First-principles data

AlSi3As [Cc] was studied in DFT-PBE, where its mass per unit volume equals 2.80 g/cm^3, its formation energy ΔEcp relative to the most competing phases equals 188 meV/atom and its E_coh equals 4.02 eV per atom.